| Formula | Space group | System | Theory | Volume [Å³/atom] |
|---|---|---|---|---|
| ordered Mg₀.₂₅Zn₀.₇₅O | Cm | +1.2% (100) biaxial strain | DFT-PBEsol | 12 |